Calculated properties

Compound; System; Theory; Remark; Result
Er-substituted Pbca ZrO₂ (antipolar orthorhombic), Er/(all cations) = 12.5%, compensating O vacancy site fraction = 3.12%; stress-free, one quasi-random Zr28Er4O62 cell; r²SCAN+rVV10; -; "effective coordination number of Er 6.6; mean bond length of Er 2.266 Å; effective coordination number of Zr 6.6; mean bond length of Zr 2.142 Å; effective coordination number of O 3.4; mean bond length of O 2.152 Å"
Er-substituted Pbca HfO₂ (antipolar orthorhombic), Er/(all cations) = 12.5%, compensating O vacancy site fraction = 3.12%; stress-free, one quasi-random Hf28Er4O62 cell; r²SCAN+rVV10; -; "effective coordination number of Er 6.7; mean bond length of Er 2.273 Å; effective coordination number of Hf 6.6; mean bond length of Hf 2.125 Å; effective coordination number of O 3.4; mean bond length of O 2.136 Å"
tetragonal (P42/nmc) Hf0.5Zr0.5O2 with Er on 6.25% of the cation sites and compensating vacancies on 1.56% of the O sites; clamped to the polar phase's (111) plane at +2% biaxial strain, in its own lowest orientation, one quasi-random Hf15Zr15Er2O63 cell; r²SCAN+rVV10; the tetragonal cell is distorted, and is tetragonal only on average; "effective coordination number of Er 7.3; mean bond length of Er 2.313 Å; effective coordination number of Hf 6.3; mean bond length of Hf 2.126 Å; effective coordination number of Zr 6.5; mean bond length of Zr 2.150 Å"
t-ZrO₂:Er (P42/nmc) with 6.25% Er on the cation sublattice and 1.56% charge-compensating V_O on the O sublattice; clamped to the polar phase's (111) plane at +2% biaxial strain, in its own lowest orientation, one quasi-random Zr30Er2O63 cell; r²SCAN+rVV10; the tetragonal cell is distorted, and is tetragonal only on average; "effective coordination number of Er 7.6; mean bond length of Er 2.320 Å; effective coordination number of Zr 6.4; mean bond length of Zr 2.147 Å; effective coordination number of O 3.3; mean bond length of O 2.157 Å"